{"formula": "TaNbCo4Ga2", "sg": "P4/mmm, No. 123", "xc": "PBEsol", "alloy formation enthalpy from the Fm-3m parent compounds TaCo2Ga and NbCo2Ga [meV/atom]": -0.397}
{"formula": "Ta3NbCo8Ga4", "sg": "Pm-3m, No. 221", "xc": "WC", "remark": "doubtful: it includes the strain energy of another functional's geometry", "alloy formation enthalpy from the Fm-3m parent compounds TaCo2Ga and NbCo2Ga [meV/atom]": -0.382}